O-deficient, Er-doped monoclinic HfO2 (P21/c), 18.8% of cation sites holding Er and 4.69% of O sites empty for charge neutrality (zero pressure, one Hf26Er6O61 SQS) was studied in HSE06 on r2SCAN+rVV10 geometries (remark: not checked against measurements; 4f levels left out), where its calculated E_gap (counting any defect levels) equals 5.37 eV.

Within r2SCAN, (Ga, Ta) co-doped monoclinic HfO2 (P21/c) with 12.5% Ga and 12.5% Ta on the cation sites (zero pressure, one Hf24Ga4Ta4O64 SQS) (remark: not checked against measurements) is found to have a calculated E_gap (counting any defect levels) of 3.90 eV.